Task: estimate the DFT (r2SCAN) result for NaLi4F6 (Cmcm).
Answer: DOS at the Fermi level 0.46 per eV per atom

Q: What does r2SCAN+rVV10 give for Sr2PtAs3 (Fmmm)?
A: The DOS at the Fermi level is 0.32 per eV per atom.

Q: What does DFT (r2SCAN) give for EuSi2 (europium disilicide) (P6/mmm)?
A: The DOS at the Fermi level is 0.48 per eV per atom.

Task: estimate the r2SCAN+rVV10 result for PdF4 (palladium tetrafluoride) (Cmce).
Answer: DOS at the Fermi level 0.39 per eV per atom